Q: What does r²SCAN+rVV10 give for P42/nmc-phase HfO<sub>2</sub> whose cation sites are 12.5% Dy and whose O sites are 3.12% vacant, the vacancies compensating the dopant (zero stress, one Hf<sub>28</sub>Dy<sub>4</sub>O<sub>62</sub> special quasirandom structure (SQS)) (remark: the tetragonal cell is distorted, and is tetragonal only on average)?
A: The effective coordination number around Dy is 7.8, the mean bond length around Dy is 2.344 Å, the effective coordination number around Hf is 6.7, the mean bond length around Hf is 2.135 Å, the effective coordination number around O is 3.4 and the mean bond length around O is 2.154 Å.

Q: What does r²SCAN+rVV10 give for P42/nmc-phase Hf<sub>0.5</sub>Zr<sub>0.5</sub>O<sub>2</sub> whose cation sites are 18.8% Dy and whose O sites are 4.69% vacant, the vacancies compensating the dopant (zero stress, one Hf<sub>13</sub>Zr<sub>13</sub>Dy<sub>6</sub>O<sub>61</sub> special quasirandom structure (SQS)) (remark: the tetragonal cell is distorted, and is tetragonal only on average; nearer to cubic than to tetragonal)?
A: The effective coordination number around Dy is 7.3, the mean bond length around Dy is 2.333 Å, the effective coordination number around Hf is 6.8, the mean bond length around Hf is 2.136 Å, the effective coordination number around Zr is 6.8 and the mean bond length around Zr is 2.157 Å.

Task: estimate the r²SCAN+rVV10 result for Dy-doped monoclinic Hf<sub>0.5</sub>Zr<sub>0.5</sub>O<sub>2</sub> (P21/c) with Dy on 6.25% of cation sites and charge-compensating vacancies on 1.56% of O sites (zero stress, one Hf<sub>15</sub>Zr<sub>15</sub>Dy<sub>2</sub>O<sub>63</sub> special quasirandom structure (SQS)).
Answer: effective coordination number around Dy 6.8, mean bond length around Dy 2.276 Å, effective coordination number around Hf 6.6, mean bond length around Hf 2.123 Å, effective coordination number around Zr 6.6 and mean bond length around Zr 2.138 Å

Task: estimate the r²SCAN+rVV10 result for anatase TiO2 with 1 Dy for Ti and 1 interstitial H in 8 formula units (lowest arrangement found, stress-free, space group P1) (remark: not checked against measurements).
Answer: effective number of nearest neighbors around Dy 5.8, largest dysprosium shift from the ideal position 0.07 Å, largest oxygen shift from the ideal position 0.80 Å, mean bond distance around H 0.973 Å, shortest H bond length 0.973 Å and effective number of nearest neighbors around H 1

Task: estimate the r²SCAN+rVV10 result for Dy/F co-substituted anatase TiO<sub>2</sub> with 1 Dy on the Ti sublattice and 1 F on the O sublattice per 8 f.u. (most stable configuration found, cell and ions fully relaxed, Cm symmetry) (remark: not checked against measurements; the anatase cell is probably only metastable).
Answer: effective number of nearest neighbors around Dy 5.7, largest dysprosium shift from the ideal position 0.04 Å, largest oxygen shift from the ideal position 0.43 Å and largest fluorine shift from the ideal position 0.68 Å